First-principles data

When Ba2ScTaS6 (#166) is calculated with r2SCAN, the mean Bader charge (Ba) is 1.58 e, the mean Bader charge (Sc) is 1.83 e, the mean Bader charge (Ta) is 2.25 e and the mean Bader charge (S) is -1.21 e.

We ran r2SCAN on Hf4IrSi (P4/mcc) and found that its mean Bader charge (Hf) is 1.00 e, its mean Bader charge (Ir) is -2.22 e and its mean Bader charge (Si) is -1.79 e.

We ran r2SCAN on ZrMn11B (#1) and found that its mean Bader charge (Zr) is 1.44 e, its mean Bader charge (Mn) is -0.03 e and its mean Bader charge (B) is -1.15 e.

We ran r2SCAN on V2Ir5Pd (Amm2) and found that its mean Bader charge (V) is 1.38 e, its mean Bader charge (Ir) is -0.50 e and its mean Bader charge (Pd) is -0.27 e.